Within HSE06 hybrid DFT, As on Si's site next to O on C's site in 4H-SiC (P63mc) (4H polytype, charge +2, spin 1/2, on the hexagonal site of C and the quasi-cubic site of Si, about Cs symmetry, nucleus: C with 3 Si at 1.89 to 1.91 Å and 1 As at 1.90 Å, 1.9 Å from the atom with the most spin, mean of 2 alike) is found to have an A_iso(¹³C) of 9.12 MHz, an anisotropic ¹³C HFC A_aniso (A∥ = A_iso + 2A_aniso) of 7.91 MHz, a spin density integrated over the atom's Voronoi cell of 0.070 electrons, a s-orbital spin population in the atom's PAW sphere of 0.002 electrons and a p-projected spin magnetization within the atom's PAW sphere of 0.035 electrons.